Computed values

According to rVV10, Ag substituting for V (6-fold site) in V3B2 in P4/mbm (1 in 18) (remark: doubtful: it includes the strain energy of another functional's geometry) has a substitution energy E_sub of 4.80 eV.
At the rVV10 level, Li_{Ga} in GaIrV6 in Pm-3, #200 (1 out of 4) (remark: doubtful: it includes the strain energy of another functional's geometry) shows a substitution energy E_sub of 2.09 eV.
At the DFT-r2SCAN level, Zn_{Ga} in Ga3Pd2Ca in P6/mmm, #191 (1 out of 18) shows a substitution energy E_sub of 0.13 eV.
At the DFT-r2SCAN level, W_{Nb} in ordered Ta0.5Nb0.5Mo3 in P4/mmm, #123 (1 out of 4) shows a substitution energy E_sub of 0.26 eV.
According to DFT-HSE06, Bi_{Ge} in a sheet of Ge2AlTaO6 (1 out of 6) (remark: doubtful: it includes the strain energy of another functional's geometry) has a substitution energy E_sub of 2.21 eV.
At the PET-OMAD-S (machine-learned potential) level, Ga substituting for In in HfPdIn2 in P4/mmm (1 in 16) shows a substitution energy E_sub of -0.20 eV.
At the DFT-PBEsol level, S_{P} in B2NP in Pmc2_1, #26 (1 out of 16) (remark: doubtful: the cell isn't fully relaxed) shows a substitution energy E_sub of 1.35 eV.
At the DFT-HSE06 level, Si_{P} in ordered Ga0.2Al0.8P0.8As0.2 in I-4, #82 (1 out of 16) (remark: doubtful: it includes the strain energy of another functional's geometry) shows a substitution energy E_sub of 3.02 eV.
According to mBEEF, Se_{Ag} in chalcopyrite GaAgS2 (1 out of 8) (remark: doubtful: it includes the strain energy of another functional's geometry) has a substitution energy E_sub of 2.30 eV.
According to DFT-HSE06, Bi_{La} in a sheet of LaFI2 (1 out of 9) has a substitution energy E_sub of 6.14 eV.
At the DFT-HSE06 level, N_{O} (4-fold site) in ThLi2Rb2O4 in C2/m, #12 (1 out of 16) (remark: doubtful: it includes the strain energy of another functional's geometry) shows a substitution energy E_sub of 5.43 eV.
At the r²SCAN+rVV10 level, Te_{Hf} in t-HfO2 (1 out of 16) shows a substitution energy E_sub of 9.36 eV.
According to rVV10, Se substituting for Sb (site 1 of 2) in hexagonal GeSb4Te7 in P-3m1 (1 in 16) has a substitution energy E_sub of 1.12 eV.
At the SevenNet-l3i5 (machine-learned potential) level, P_{N} (6-fold site) in SrN in C2/m, #12 (1 out of 16) shows a substitution energy E_sub of -0.35 eV.
At the DFT-r2SCAN level, Ni_{Ti} in L12 Pd3Ti (1 out of 8) shows a substitution energy E_sub of 2.22 eV.
At the DFT-r2SCAN level, Ag_{Cd} (next to 4 S) in ordered Mg0.4Cd0.6S0.8Te0.2 in I-4m2, #119 (1 out of 15) shows a substitution energy E_sub of 2.08 eV.
According to HSE06+D3(BJ), B_{Si} in InSiTe3 in P-31m, #162 (1 out of 6) (remark: doubtful: it includes the strain energy of another functional's geometry) has a substitution energy E_sub of 1.21 eV.
At the SCAN+rVV10 level, Be substituting for Si in β-MoSi2 in P6222 (1 in 18) (remark: doubtful: it includes the strain energy of another functional's geometry) shows a substitution energy E_sub of -0.06 eV.
At the DFT-r2SCAN level, Nb substituting for V in Ag2VAsO6 in P-1 (1 in 4) shows a substitution energy E_sub of -1.09 eV.
According to DFT-PBEsol, Bi_{Ag} in AgCo2S4 in I4_1/amd, #141 (1 out of 4) has a substitution energy E_sub of 0.66 eV.
At the DFT-HSE06 level, Ge_{As} (site 2 of 2) in ordered NbAs0.25P0.75 in Pm, #6 (1 out of 4) (remark: doubtful: it includes the strain energy of another functional's geometry) shows a substitution energy E_sub of 1.25 eV.
At the MACE-MPA-0 (machine-learned potential) level, Hf substituting for Nb in Nb2PdSi2 in P4/mbm (1 in 12) shows a substitution energy E_sub of -0.50 eV.
At the DFT-HSE06 level, Mg_{Al} (next to 3 C) in Al8C3N4 in R-3m, #166 (1 out of 24) shows a substitution energy E_sub of 3.49 eV.
According to DFT-r2SCAN, Zn_{Ga} in Ga2AgNb in P4/mmm, #123 (1 out of 16) has a substitution energy E_sub of 0.09 eV.
According to PET-OMAD-S (machine-learned potential), Pd_{As} in Cu3AsS4 in P-43m, #215 (1 out of 4) has a substitution energy E_sub of 0.26 eV.
According to DFT-PBEsol, Cd_{Au} (site 1 of 2) in InAu4Sb in P2/c, #13 (1 out of 16) has a substitution energy E_sub of -0.10 eV.
At the DFT-HSE06 level, Hf_{In} (site 1 of 2) in Al3GaIn2P6 in P3m1, #156 (1 out of 6) (remark: doubtful: it includes the strain energy of another functional's geometry) shows a substitution energy E_sub of 0.26 eV.
At the DFT-HSE06 level, Si_{N} (next to 2 Ga and 2 In) in ordered In0.2Ga0.8N in Imm2, #44 (1 out of 15) shows a substitution energy E_sub of 4.64 eV.
At the DFT-r2SCAN level, Ta_{Ir} in L10 IrNb (1 out of 16) (remark: doubtful) shows a substitution energy E_sub of 1.34 eV.
At the DFT-r2SCAN level, Li_{Si} in zinc-blende Si0.5Ge0.5 (1 out of 27) (remark: doubtful) shows a substitution energy E_sub of 1.77 eV.
According to DFT-r2SCAN, Pt substituting for Au in AuCu2In in I-4m2 (1 in 9) has a substitution energy E_sub of -0.72 eV.
At the DFT (LDA) level, N substituting for C (site 2 of 2) in Si4C3Ge in Pmm2 (1 in 12) (remark: doubtful: it includes the strain energy of another functional's geometry) shows a substitution energy E_sub of -1.83 eV.